Calculated properties

rhodium aluminide (Pm-3m), copper on an aluminum site at an antiphase domain boundary lying on (110), displacement vector 1/2[1-11], after lateral displacement from the ideal structure by r²SCAN (remark: not checked against measurements) -> segregation energy (on the site nearest the fault plane, negative if bound) 0.581 eV, segregation energy (on the lowest site near the fault, negative if bound) 0.294 eV
WSi2 (I4/mmm), C on Si's site at the stacking fault on (110), with a shift of 1/4[1-11] by PBEsol on r2SCAN geometries (remark: not checked against measurements; a lower structure may be missing) -> segregation energy (on the site nearest the fault plane, negative if bound) 0.055 eV, segregation energy (on the lowest site near the fault, negative if bound) -0.092 eV
cadmium telluride (F-43m), S_Te at the (111) CTB, rotation-type twin, total supercell charge 0 by HSE06 on r2SCAN geometries (remark: not checked against measurements) -> segregation energy (on the site nearest the fault plane, negative if bound) -0.005 eV
silicon carbide (P6_3mc), Li_i at the (0001) single Shockley SF (4,2), polytype 6H, Zhdanov numbers along the outward normal of the Si face, net charge +1 by PBEsol on r2SCAN geometries (remark: not checked against measurements) -> segregation energy (on the lowest site in or beside the fault, negative if bound, from the side of the polar fault on which the guest's energy is lower) 0.000 eV
ruthenium (P6_3/mmc), phosphorus on the ruthenium sublattice at the γus configuration for (10-10) slip by 1/3[-12-10] by r²SCAN (remark: not checked against measurements; the reference site may not be converged) -> segregation energy (on the site nearest the fault plane, negative if bound) -0.616 eV, segregation energy (on the lowest site near the fault, negative if bound) -0.978 eV
molybdenum (Im-3m), cadmium on the molybdenum sublattice at the γus configuration for (110) slip by 1/2[1-11] by RPBE on r2SCAN geometries (remark: not checked against measurements) -> segregation energy (on the site nearest the fault plane, negative if bound) -0.692 eV
niobium (Im-3m), Os_Nb at the (112) CTB, after shear displacement parallel to the boundary plane, starting from the ideal structure by PBEsol on r2SCAN geometries (remark: not checked against measurements) -> segregation energy (on the site nearest the fault plane, negative if bound) 0.242 eV, segregation energy (on the lowest site near the fault, negative if bound) 0.100 eV
aluminum arsenide (F-43m), Si substituting for Al at an intrinsic stacking fault (ISF) on (111), net charge +1 e by HSE06 on r2SCAN geometries (remark: not checked against measurements) -> segregation energy (on the site nearest the fault plane, negative if bound, from the side of the polar fault on which the guest's energy is lower) 0.039 eV, segregation energy (on the lowest site near the fault, negative if bound, from the side of the polar fault on which the guest's energy is lower) 0.006 eV
Au (Fm-3m), interstitial N at the intrinsic stacking fault on (111) by PBEsol on rescaled r2SCAN geometries (VASP) (remark: not checked against measurements) -> segregation energy (on the lowest site in the fault, negative if bound) -0.045 eV
AlN (P63mc), Sb on N's site at the prismatic stacking fault on (11-20), with a shift of 1/2[1-101], charge 0 by PBEsol on r2SCAN geometries (remark: not checked against measurements) -> segregation energy (on the site nearest the fault plane, negative if bound) -1.476 eV
nickel monoaluminide (Pm-3m), tungsten on a nickel site at an antiphase domain boundary lying on (112), fault vector 1/2[11-1] by r²SCAN (remark: not checked against measurements; may be too low, as whole planes slid) -> segregation energy (on the site nearest the fault plane, negative if bound) -0.751 eV
hafnium (P6_3/mmc), magnesium on a hafnium site at an I2-type (0001) stacking fault by r²SCAN (remark: not checked against measurements) -> segregation energy (on the site nearest the fault plane, negative if bound) -0.168 eV
rhenium (P6_3/mmc), Re monovacancy at an I₂-type intrinsic stacking fault on the (0001) plane by r²SCAN (remark: not checked against measurements; the reference site may not be converged) -> segregation energy (on the site nearest the fault plane, negative if bound) -0.047 eV, segregation energy (on the lowest site near the fault, negative if bound) -0.052 eV
titanium disilicide (Fddd), P substituting for Si at the (001) stacking fault, fault vector 1/4[110], cell axes ordered b < a < c by RPBE on r2SCAN geometries (remark: not checked against measurements) -> segregation energy (on the site nearest the fault plane, negative if bound) -0.053 eV
GaN (P63mc), interstitial Na at the extrinsic stacking fault on (0001), charge +1 by PBEsol on r2SCAN geometries (remark: not checked against measurements) -> segregation energy (on the lowest site in or beside the fault, negative if bound, from the side of the polar fault on which the guest's energy is lower) 0.284 eV
InP (F-43m), Bi on P's site at the coherent twin boundary on (111), a rotation twin, charge 0 by PBEsol on rescaled r2SCAN geometries (VASP) (remark: not checked against measurements) -> segregation energy (on the site nearest the fault plane, negative if bound) -0.008 eV
indium antimonide (F-43m), Ca substituting for In at an intrinsic stacking fault (ISF) on (111), net charge -1 e by r2SCAN (VASP) (remark: not checked against measurements; uncertain by about 0.005 eV from the potential step across the fault) -> segregation energy (on the site nearest the fault plane, negative if bound, from the side of the polar fault on which the guest's energy is lower) -0.087 eV
Si (P63/mmc), Ti on Si's site at the I3 (T2) stacking fault on (0001), charge 0 by r2SCAN (VASP) (remark: not checked against measurements) -> segregation energy (on the site nearest the fault plane, negative if bound) 0.087 eV, segregation energy (on the lowest site near the fault, negative if bound) 0.069 eV, change in the fault energy per 1% of sites (estimated for a dilute random solution) 6.2 mJ/m²
Si substituting for one Co atom at a depth of 0.1 Å in Co/Si-terminated CoSi(100) by RPBE on rescaled rev-vdW-DF2 geometries (remark: the same calculation in rev-vdW-DF2 missed its lab check on pure metals; run without spin, though it may be magnetic) -> segregation energy (from the like site 4.3 Å deep, negative if this site is favored) -1.90 eV
BN (F-43m), Sb on B's site at the coherent twin boundary on (111), a rotation twin, charge 0 by PBEsol on r2SCAN geometries (remark: not checked against measurements) -> segregation energy (on the site nearest the fault plane, negative if bound) -0.019 eV, segregation energy (on the lowest site near the fault, negative if bound) -0.448 eV
δ-Ni2Si(100) slab in which one Ni atom 0.7 Å below the Ni-terminated surface is replaced by Hf, indexed with b < a < c by RPBE on rescaled rev-vdW-DF2 geometries (remark: the same calculation in rev-vdW-DF2 missed its lab check on pure metals; reference state: a whole plane shifted sideways, so it may depend on the slab's size) -> segregation energy (from the like site 3.8 Å deep, negative if this site is favored) -0.35 eV
cadmium sulphide (P6_3mc), gallium on a cadmium site at an I2-type (0001) stacking fault, net charge +1 e by PBEsol on r2SCAN geometries (remark: not checked against measurements) -> segregation energy (on the site nearest the fault plane, negative if bound, from the side of the polar fault on which the guest's energy is lower) 0.037 eV, segregation energy (on the lowest site near the fault, negative if bound, from the side of the polar fault on which the guest's energy is lower) 0.002 eV
copper (Fm-3m), Y_Cu at the (111) extrinsic stacking fault by r²SCAN (remark: not checked against measurements) -> segregation energy (on the site nearest the fault plane, negative if bound) -0.077 eV
MoSi2 (I4/mmm), Ni on Mo's site at the stacking fault on (110), with a shift of 1/4[1-11] by r²SCAN (remark: not checked against measurements) -> segregation energy (on the site nearest the fault plane, negative if bound) 0.545 eV, segregation energy (on the lowest site near the fault, negative if bound) -0.191 eV